barium thiocyanate (Ba(SCN)2) (space group C2/c); r²SCAN; shear modulus μ: 9.9 GPa; Young's modulus E: 25.3 GPa; Poisson's ratio: 0.28; calculated density: 2.75 g/cm3; incompressibility K: 16.7 GPa; Ranganathan–Ostoja-Starzewski anisotropy index: 1.5
bismuth aluminum bromide (BiAlBr6) (space group P-1); r2SCAN+rVV10; shear modulus μ: 6.5 GPa; Young's modulus E: 16.8 GPa; Poisson's ratio: 0.28; calculated density: 4.57 g/cm3; incompressibility K: 12.5 GPa; Ranganathan–Ostoja-Starzewski anisotropy index: 1.1
Ba2Ag2CuMgF14 (space group C2/c); r²SCAN; shear modulus μ: 21.2 GPa; Young's modulus E: 57.1 GPa; Poisson's ratio: 0.35; calculated density: 5.18 g/cm3; incompressibility K: 62.4 GPa; Ranganathan–Ostoja-Starzewski anisotropy index: 0.71
manganese aluminum germanide (Mn6AlGe) (space group P4/mmm); r²SCAN; shear modulus μ: 72.6 GPa; Young's modulus E: 174 GPa; Poisson's ratio: 0.20; calculated density: 6.56 g/cm3; incompressibility K: 95.6 GPa; Ranganathan–Ostoja-Starzewski anisotropy index: 0.66
manganese iron silicide (MnFeSi2) (space group P4/mmm); r²SCAN; shear modulus μ: 116 GPa; Young's modulus E: 299 GPa; Poisson's ratio: 0.29; calculated density: 6.66 g/cm3; incompressibility K: 239 GPa; Ranganathan–Ostoja-Starzewski anisotropy index: 0.04
1T-platinum(IV) selenide; r2SCAN+rVV10; shear modulus μ: 30.5 GPa; Young's modulus E: 74.8 GPa; Poisson's ratio: 0.23; calculated density: 9.23 g/cm3; incompressibility K: 22.4 GPa; Ranganathan–Ostoja-Starzewski anisotropy index: 7.0; vs measured: density 9.53 g/cm³
Au4InP10 (space group R3m); r²SCAN; shear modulus μ: 43.4 GPa; Young's modulus E: 113 GPa; Poisson's ratio: 0.30; calculated density: 6.92 g/cm3; incompressibility K: 92.4 GPa; Ranganathan–Ostoja-Starzewski anisotropy index: 0.76
La14AlBi intermetallic (space group P4/mmm); r²SCAN; shear modulus μ: 20.5 GPa; Young's modulus E: 50.1 GPa; Poisson's ratio: 0.22; calculated density: 6.52 g/cm3; incompressibility K: 29.7 GPa; Ranganathan–Ostoja-Starzewski anisotropy index: 0.75
VW4Mo (space group P-3m1); r²SCAN; shear modulus μ: 138 GPa; Young's modulus E: 358 GPa; Poisson's ratio: 0.30; calculated density: 15.8 g/cm3; incompressibility K: 293 GPa; Ranganathan–Ostoja-Starzewski anisotropy index: 0.12
palladium platinum indium germanide (Pd4PtInGe) (space group P4/mmm); r²SCAN; shear modulus μ: 57.8 GPa; Young's modulus E: 156 GPa; Poisson's ratio: 0.35; calculated density: 11.9 g/cm3; incompressibility K: 170 GPa; Ranganathan–Ostoja-Starzewski anisotropy index: 0.34
zinc chromium fluoride (ZnCr2F12) (space group P-1); r2SCAN+U+rVV10; shear modulus μ: 18.4 GPa; Young's modulus E: 45.4 GPa; Poisson's ratio: 0.23; calculated density: 3.75 g/cm3; incompressibility K: 27.1 GPa; Ranganathan–Ostoja-Starzewski anisotropy index: 0.50
yttrium nickel silicide (Y2Ni3Si) (space group R-3m); r²SCAN; shear modulus μ: 60.0 GPa; Young's modulus E: 156 GPa; Poisson's ratio: 0.30; calculated density: 6.84 g/cm3; incompressibility K: 127 GPa; Ranganathan–Ostoja-Starzewski anisotropy index: 0.46